First-principles data

Zr6CI12 (space group R-3), neutral interstitial hydrogen atom, 38 atoms/cell
functional: r2SCAN
total magnetization of the cell: 1 μ_B
largest single-site spin moment (m_max): 0.098 μ_B

Ni3Co3Fe (space group P6_3/m)
functional: PBEsol
electronic DOS in a window of about ±0.4 eV centered on the Fermi energy: 0.796 states/eV per atom
spin polarisation in the vicinity of the Fermi level: -46.80 %
largest single-site spin moment (m_max): 2.641 μ_B

W2Nb2S7Se (space group P1)
functional: HSEsol
electronic DOS in a window of about ±0.4 eV centered on the Fermi energy: 0.342 states/eV per atom

RhKSe2 (space group C2/m)
functional: HSE06
Hill-averaged shear modulus GH: 33.46 GPa
polycrystalline Young's modulus (Hill): 84.57 GPa
Poisson's ratio (Voigt–Reuss–Hill average): 0.264
longitudinal sound speed in the polycrystalline material: 4.385 km/s
S-wave velocity of the polycrystalline material: 2.483 km/s
θD from elastic constants: 289.3 K

Zn2SrRb2Se3S (space group Cm)
functional: r2SCAN
mean nearest-neighbor distance dNN(S): 2.412 angstrom
mean nearest-neighbor distance dNN(Se): 2.444 angstrom

CuAg3Co2 (space group P3m1), (11-20) surface, d_slab = 4.0 Å
functional: HSE12s
remark: doubtful: the cells may be in different spin or electronic states, so their differences needn't come from the stated change
work function: 3.93 eV

MnAcOTe2 (space group C2/m)
functional: r2SCAN
remark: not the ground state
a-axis lattice constant: 12.33 angstrom
cell parameter along the b axis: 4.241 angstrom
unit-cell parameter c: 9.363 angstrom

Fe3B4 (space group Immm), (010) surface, 4.4 Å film
functional: GAM
electronic DOS in a window of about ±0.2 eV centered on the Fermi energy: 0.767 states/eV per atom
spin polarisation in the vicinity of the Fermi level: -68.16 %
largest single-site spin moment (m_max): 2.085 μ_B